## tetragonal Ca2RuH4 (space group I4/mmm), temperature: 600, bands: hse06, doping: 21
Boltzmann transport at a constant relaxation time (r2SCAN's bands fitted to HSE06's, with spin-orbit coupling) results
peak thermoelectric power factor (PF) for holes at 600 K with a constant relaxation time of 10 fs: 33.6 μW/(cm K²)
best-axis power factor S²σ at optimal hole doping at 600 K for a relaxation time of 10 fs: 42.6 μW/(cm K²)
p-type power factor anisotropy at 600 K (best-axis peak over worst-axis value at the same doping): 2.6

## tetragonal Na2PtH4 (space group I4/mmm), temperature: 600, bands: hse06, doping: 21
Boltzmann transport at a constant relaxation time (r2SCAN's bands fitted to HSE06's, with spin-orbit coupling) results
peak thermoelectric power factor (PF) for holes at 600 K with a constant relaxation time of 10 fs: 20.5 μW/(cm K²)
best-axis power factor S²σ at optimal hole doping at 600 K for a relaxation time of 10 fs: 39.7 μW/(cm K²)
p-type power factor anisotropy at 600 K (best-axis peak over worst-axis value at the same doping): 3.6